Calculated properties

When aluminium orthoborate (P2_1/c) (gap: HSE06, wavelength: 455, thickness: 500) is calculated with r²SCAN with independent particles and HSE06's gap, the polarization anisotropy of the absorption onset is 0.23 eV, the optical absorption coefficient α at 455 nm is 0.00 per μm, the maximum theoretical power conversion efficiency (PCE) of a solar absorber layer 500 nm thick is 0.0 %, the independent-particle electronic dielectric constant is 2.88 and the Abbe no. is 109.0.